- Ti2Nb2Cu3 (P3m1): r2SCAN meta-GGA V/N 15 Å3/atom